SnP2O7 (P2_1/c, #14) by DFT (r2SCAN) -> average Bader volume per Sn atom 9.3 Å³, average Bader volume per P atom 2.7 Å³, average Bader volume per O atom 16.3 Å³
ordered In0.5Ga0.5 (Pmmm, #47) by DFT (r2SCAN) -> interband ε2 at 0.5 eV 96, interband ε2 at 0.75 eV 48, interband ε2 at 1 eV 44, interband ε2 at 1.25 eV 36, interband ε2 at 1.5 eV 36, interband ε2 at 2 eV 17
CsBC2F8 (P2_1/m, #11) by hybrid DFT (HSE06) -> computed electronic band gap 8.36 eV
La[B(OH)4](SO4)·H2O (P-1, #2) by r2SCAN+rVV10 -> size of the B NMR quadrupolar coupling CQ 0.241 MHz, highest nuclear quadrupole resonance frequency of boron 0.121 MHz, zz component of the S electric-field-gradient tensor in its principal axis system -1.61 ×10²¹ V/m², asymmetry parameter of the electric field gradient at S 0.85, size of the S NMR quadrupolar coupling CQ 2.70 MHz, highest nuclear quadrupole resonance frequency of sulfur 1.50 MHz
Sc3NiZn (Cmcm, #63) by DFT (r2SCAN) -> elastic shear modulus 41.0 GPa, tensile modulus 106 GPa, Poisson's ratio σ 0.29, theoretical density 4.62 g/cm³, bulk modulus 81.9 GPa, universal anisotropy factor AU 0.09
TlFeF6 (P-31c, #163) by r2SCAN+U -> zz component of the Tl electric-field-gradient tensor in its principal axis system -3.84 ×10²¹ V/m², asymmetry parameter of the electric field gradient at Tl 0.01, zz component of the Fe electric-field-gradient tensor in its principal axis system -1.13 ×10²¹ V/m², asymmetry parameter of the electric field gradient at Fe 0.01, zz component of the F electric-field-gradient tensor in its principal axis system 12.6 ×10²¹ V/m², asymmetry parameter of the electric field gradient at F 0.29
Mg6Rh (Cmcm, #63) by DFT (r2SCAN) -> unscreened plasma energy of the conduction electrons 5.05 eV, lowest unscreened intraband plasma energy over electric-field directions 4.17 eV, lowest bulk plasmon energy 11.45 eV, plasmonic FOM (−Re ε/Im ε) at 633 nm 0.77, solar energy absorption of an opaque layer 25 %, visible transmittance T_vis at a film thickness of 10 nm 25 %
C15H13ClO5 (P-1, #2) by r2SCAN+rVV10 -> minimum carbon–hydrogen bond distance d_min 1.08 angstrom, minimum carbon–oxygen bond distance d_min 1.21 angstrom, first-neighbor distance r(C–C) 1.37 angstrom, minimum carbon–chlorine bond distance d_min 1.71 angstrom
Tl2AgSn3S8 (R3m, #160) by r2SCAN+rVV10 -> absolute local spin moment on Ag including SOC 0.24 Bohr magnetons, net spin moment μS from a spin-orbit calculation 1.00 μB per formula unit
SnBiSb2 (R-3m, #166), 121Sb Mössbauer spectroscopy by r2SCAN+rVV10 -> Sb isomer shift δ (vs. InSb) -1.65 mm/s, Sb quadrupole coupling constant -0.36 mm/s, zz component of the Sb electric-field-gradient tensor in its principal axis system 0.83 ×10²¹ V/m², asymmetry parameter of the electric field gradient at Sb 0.00
Mn(SO4)Cl (C2/c, #15) by r2SCAN+U -> density-of-states mass of conduction electrons 11 m_0, CB effective density of states at 300 K 9.3e+20 cm^-3, separation between the lowest conduction band and the next one of the same spin 0.24 eV, mh* 5.2 m_0, mdh* 6.2 m_0, effective density of states for holes at T = 300 K 3.9e+20 cm^-3
Li2CeYF8 (I-4, #82) by r2SCAN+U shifted to the HSE06 gap -> n∞ 1.47, high-frequency dielectric constant 2.16, 589 nm refractive index 1.47, long-wavelength birefringence 0.017, birefringence Δn at 589 nm 0.018, Abbe number Vd 110
NiVTe (P-3m1) by r2SCAN+rVV10 -> d ln M/d ln V 1.65, bulk modulus 39.5 GPa
Mg3AgAu2 (P4/mmm) by DFT (r2SCAN) -> number of electrons in occupied 4d states per Ag atom 9.9, occupied Ag 4d band centre relative to EF -5.38 eV, number of electrons in occupied 5d states per Au atom 9.8, occupied Au 5d band centre relative to EF -5.09 eV
C14H12CdN8S2 (C2/c) by r2SCAN+rVV10 shifted to the HSE06 gap -> direct optical absorption onset E_onset at 1 μm⁻¹ 4.69 eV, computed absorption threshold measured from the band-gap energy 0.06 eV, direct optical absorption onset E_onset at 10 μm⁻¹ 5.37 eV, absorption coefficient at 589 nm from direct transitions 0.00 per μm, ideal solar conversion efficiency of a 0.5 micron thick PV cell without phonon-assisted absorption 0.0 %
K2BiMoO4(PO4) (Ibca) by r2SCAN shifted to the HSE06 gap + spin-orbit coupling -> refractive index na at 589 nm 1.87, refractive index along the b axis at 589 nm 1.90, refractive index for 589 nm light polarised parallel to the c-axis 1.87
SrMgV(PO4)2 (P-1, #2) by r2SCAN+U -> density-of-states mass of conduction electrons 0.50 m_0, CB effective density of states at 300 K 8.9e+18 cm^-3, separation between the lowest conduction band and the next one of the same spin 0.74 eV, mdh* 31 m_0, effective density of states for holes at T = 300 K 4.4e+21 cm^-3, spacing between the uppermost valence band and the next one of like spin 0.00 eV
K4CuAgAs2 (C2/m, #12) by r2SCAN+rVV10 -> number of electrons in occupied 4s states per As atom 1.7, centre of gravity of the occupied As 4s states with respect to the top of the valence band -9.74 eV, number of electrons in occupied 4p states per As atom 4.6, centre of gravity of the occupied As 4p states with respect to the top of the valence band -1.31 eV
Lu6FeSb2 (P-62m, #189) by DFT (r2SCAN) -> plasma frequency ωp 2.00 eV, RMS Fermi velocity 2.62 ×10⁵ m/s, ρλ 34.5 ×10⁻¹⁶ Ω m², minimum unscreened plasma frequency 1.92 eV, maximum plasma energy ħω_p 2.16 eV, ρλ along the most favorable axis 29.3 ×10⁻¹⁶ Ω m²
La2Pt3Ga4Al (P-4m2, #115) by DFT (r2SCAN) -> optical reflectivity R at 450 nm 49 %, optical reflectivity R at 550 nm 50 %, optical reflectivity R at 633 nm 56 %, optical reflectivity R at 650 nm 57 %
CuAl (Cmcm) by DFT (r2SCAN) -> wavelength at the reflectance minimum 480 nm, reflectivity at the dip wavelength 60 %
Mg2ZnBN3 (P6_3/mmc, #194) by DFT (r2SCAN) -> B/G 2.66, vl 7.39 km s⁻¹, transverse sound velocity 3.70 km s⁻¹, average speed of sound 4.15 km s⁻¹, T_Debye 538 K, theoretical minimum κL 1.6 W/(m·K)
La3Ni3Ga2 (Cmcm, #63) by DFT (r2SCAN) -> electronic density of states at the Fermi level N(EF) 0.74 per eV per atom
Mg6Pd2Zn (P-3m1, #164) by DFT (r2SCAN) -> average Bader volume per Mg atom 7.1 Å³, average Bader volume per Pd atom 44.7 Å³, average Bader volume per Zn atom 27.9 Å³